Computed values

When a neutral oxygen monovacancy (site 1 of 4) in CdMg₂O₄Zn (Pmm2, orthorhombic) (32-atom supercell, referenced to the pure elements) is calculated with SevenNet-l3i5+D3(BJ) (machine-learned potential), the formation energy is 4.7 eV.
We ran PW91 on a neutral tellurium monovacancy (next to 1 Bi and 2 Sb) in a sheet of BiSbTe₃ (20-atom supercell, referenced to the pure elements) (remark: doubtful: it includes the strain energy of another functional's geometry) and found that its formation energy is 1.3 eV.
When a neutral tantalum monovacancy in Mo₂N₄TaW (P3m1, trigonal) (32-atom supercell, referenced to the pure elements) is calculated with SevenNet-l3i5 (machine-learned potential), the formation energy is 0.8 eV.
We ran SCAN on a neutral N interstitial in Al (Fm-3m) (27-atom cell, from the pure elements) (remark: doubtful: it includes the strain energy of another functional's geometry) and found that its formation energy is -1.3 eV.